{"compound": "TaPtAl", "space_group": "F-43m, cubic", "method": "WC", "calculated band gap [eV]": 0.5}
{"compound": "Sc3Cu7Zn2", "space_group": "R-3m, rhombohedral", "system": "Ag on the Cu site (7-fold site), 14.3% Ag", "method": "r2SCAN+D3(BJ)", "density of states within about 0.4 eV of the Fermi level [states/eV per atom]": 0.632}
{"compound": "Ta3AlB8", "space_group": "P6/mmm", "system": "neutral Ta-on-Al antisite, 48-atom cell, from the pure elements", "method": "MACE-MPA-0 (machine-learned potential)", "defect formation energy [eV]": -1.7}
{"compound": "(1 0 0)-oriented Ag4ZnIn2 surface", "space_group": "C2/m, monoclinic", "system": "17.4 Å film", "method": "r2SCAN", "surface energy [J/m2]": 0.7}
{"compound": "VCuAl", "space_group": "I4mm, tetragonal", "system": "neutral vanadium vacancy, 27-atom cell", "method": "PBEsol", "density of states within about 0.4 eV of the Fermi level [states/eV per atom]": 0.536}
{"compound": "ZnAlSbTe", "space_group": "R3m", "method": "PBEsol", "elastic constant C13 [GPa]": 28.56, "elastic constant C33 [GPa]": 97.43, "elastic constant C44 [GPa]": 23.23, "Poisson's ratio (Hill average)": 0.281, "longitudinal speed of sound in a polycrystal [km/s]": 4.175, "transverse speed of sound in a polycrystal [km/s]": 2.303}
{"compound": "ZrTiS2Se2", "space_group": "P2/m, monoclinic", "method": "rev-vdW-DF2", "volume [Å³/atom]": 22}
{"compound": "Ba2AlTe4", "space_group": "P21/m, monoclinic", "method": "r2SCAN", "lattice constant a [Å]": 8.163, "lattice constant b [Å]": 6.778, "lattice constant c [Å]": 9.926}
{"compound": "InSbGeTe4", "space_group": "R3m, rhombohedral", "method": "HSE06", "remark": "doubtful: it includes the strain energy of another functional's geometry", "energy of formation [eV/atom]": -0.2}
{"compound": "IrSn2", "space_group": "Fm-3m", "system": "Mg substituting for Sn, 1 in 16", "method": "r2SCAN", "lattice constant a [Å]": 6.353, "mean distance from the doped site to its 4 nearest neighbours [Å]": 2.801, "change in volume per atom [%]": -0.385}
{"compound": "ZrTiAu6", "space_group": "C2/m, monoclinic", "system": "neutral antisite Ti on the Au sublattice (next to 8 Au, 2 Ti and 2 Zr), 32-atom cell", "method": "r2SCAN+SOC", "density of states within about 0.4 eV of the Fermi level [states/eV per atom]": 0.670}
{"compound": "LaPtSn", "space_group": "P31m", "system": "neutral Sn vacancy, 27-atom cell", "method": "HSE06", "density of states within about 0.4 eV of the Fermi level [states/eV per atom]": 0.361}
{"compound": "Ba2Pt3CuGe4", "space_group": "C222, orthorhombic", "method": "PBEsol", "density of states within about 0.4 eV of the Fermi level [states/eV per atom]": 0.508}
{"compound": "(0 1 0)-oriented In2GaP2Sb surface", "space_group": "Imm2, orthorhombic", "system": "18.8 Å film", "method": "HSE06", "calculated smallest direct gap [eV]": 1.260}
{"compound": "ThIrBi", "system": "(110)-cut slab, about 7 Å thick, with Sc for the outermost Th", "method": "HSEsol", "calculated band gap [eV]": 0.0}
{"compound": "Mo3Si4", "space_group": "I4/mmm, tetragonal", "system": "neutral Si vacancy (10-fold site), 35-atom cell", "method": "r2SCAN", "mean outward shift of the defect site's first shell of neighbours [Å]": -0.018, "largest shift of a host atom [Å]": 0.173}
{"compound": "Ti3N", "space_group": "R-3c, rhombohedral", "method": "r2SCAN+SOC", "density of states within about 0.4 eV of the Fermi level [states/eV per atom]": 0.725}
{"compound": "BeZn3SeTe3", "space_group": "Cm, monoclinic", "method": "BLYP", "remark": "doubtful: it includes the strain energy of another functional's geometry", "energy of formation [eV/atom]": -0.5}
{"compound": "InGaN2", "space_group": "P-4m2", "system": "neutral N vacancy (next to 4 Ga), 32-atom cell", "method": "PBEsol", "remark": "doubtful", "net spin moment of the cell [μB]": 0.117, "largest spin moment on one atom [μB]": 0.004}
{"compound": "Ir3Rh3Ti2", "space_group": "Pmmm, orthorhombic", "method": "HSE06", "density of states within about 0.4 eV of the Fermi level [states/eV per atom]": 0.541}
{"compound": "BaPt3", "space_group": "R-3m, rhombohedral", "method": "PBEsol", "energy of formation [eV/atom]": -0.6}
{"compound": "BaScAuSe3", "space_group": "P21/m, monoclinic", "method": "PET-MAD-S 1.6 (machine-learned potential)", "remark": "without LO-TO splitting", "top optical phonon [cm-1]": 250}
{"compound": "Sr3CaIrO6", "space_group": "R-3c, rhombohedral", "system": "F on the O site, 1 in 24", "method": "MS0", "remark": "doubtful: it includes the strain energy of another functional's geometry", "substitution energy [eV]": -0.9}
{"compound": "Zr4Ta2NiGe2", "space_group": "Amm2, orthorhombic", "method": "PET-OMat-S (machine-learned potential)", "volume [Å³/atom]": 19}